DFT results

cubic scandium oxide, Zr_Sc–N_O pair, most stable geometry for each charge state by HSE06 (remark: not checked against measurements) → minimum principal component of the elastic dipole tensor for q = 0 (positive = expansive) 3.0 eV, median of the three elastic dipole tensor eigenvalues for the defect with charge 0 (positive when the crystal tends to expand) 3.8 eV, largest eigenvalue of the defect force-dipole tensor at charge 0 (positive when the defect expands the lattice) 5.1 eV
baddeleyite (zirconia), Y_Zr–C_O pair, most stable geometry for each charge state by DD-r²SCAN (remark: not checked against measurements) → lowest principal value of the force dipole tensor at defect charge q = +3, Fermi level at the top of the valence band (positive when it dilates the crystal) 10.5 eV, middle principal elastic dipole moment at charge +3, Fermi level at VBM (sign convention: positive expands the crystal) 16.3 eV, maximum principal elastic dipole, charge +3, E_F − E_VBM = 0 (positive for expansion) 23.0 eV
w-aluminum nitride, Zr_Al–Ca_Al pair, most stable geometry for each charge state by DD-r²SCAN (remark: not checked against measurements) → lowest principal value of the force dipole tensor at defect charge q = -1, Fermi level at the top of the valence band (positive when it dilates the crystal) 13.8 eV, middle principal elastic dipole moment at charge -1, Fermi level at VBM (sign convention: positive expands the crystal) 39.0 eV, maximum principal elastic dipole, charge -1, E_F − E_VBM = 0 (positive for expansion) 41.9 eV
cubic Y2O3 (Ia-3), Ca on Y's site next to Si on Y's site, in its lowest form at each charge by DD-r²SCAN (remark: the pair may not be bound; not checked against measurements) → lowest principal value of the force dipole tensor at defect charge q = -2, Fermi level at the top of the valence band (positive when it dilates the crystal) -3.6 eV, middle principal elastic dipole moment at charge -2, Fermi level at VBM (sign convention: positive expands the crystal) -1.4 eV, maximum principal elastic dipole, charge -2, E_F − E_VBM = 0 (positive for expansion) 14.9 eV
4H-silicon carbide, Ga_Si–As_Si pair, most stable geometry for each charge state by HSE06 (remark: not checked against measurements) → minimum principal component of the elastic dipole tensor for q = 0 (positive = expansive) 8.8 eV, median of the three elastic dipole tensor eigenvalues for the defect with charge 0 (positive when the crystal tends to expand) 9.0 eV, largest eigenvalue of the defect force-dipole tensor at charge 0 (positive when the defect expands the lattice) 9.1 eV
bixbyite indium oxide (No. 206), W_In–Ga_In pair, most stable geometry for each charge state by HSE06 (remark: not checked against measurements) → lowest principal value of the force dipole tensor at defect charge q = +3, Fermi level at the top of the valence band (positive when it dilates the crystal) -8.5 eV, middle principal elastic dipole moment at charge +3, Fermi level at VBM (sign convention: positive expands the crystal) -7.7 eV, maximum principal elastic dipole, charge +3, E_F − E_VBM = 0 (positive for expansion) -6.6 eV
α-quartz silica, S_O–N_O pair, most stable geometry for each charge state by r2SCAN (remark: not checked against measurements) → lowest principal value of the force dipole tensor at defect charge q = -1, Fermi level at the top of the valence band (positive when it dilates the crystal) 2.3 eV, middle principal elastic dipole moment at charge -1, Fermi level at VBM (sign convention: positive expands the crystal) 4.9 eV, maximum principal elastic dipole, charge -1, E_F − E_VBM = 0 (positive for expansion) 10.2 eV
monoclinic hafnium oxide, Ta_Hf–In_Hf pair, most stable geometry for each charge state by r2SCAN (remark: the supercell may bias an open shell's anisotropy; not checked against measurements) → lowest principal value of the force dipole tensor at defect charge q = -1, Fermi level at the top of the valence band (positive when it dilates the crystal) -0.7 eV, middle principal elastic dipole moment at charge -1, Fermi level at VBM (sign convention: positive expands the crystal) 2.6 eV, maximum principal elastic dipole, charge -1, E_F − E_VBM = 0 (positive for expansion) 5.5 eV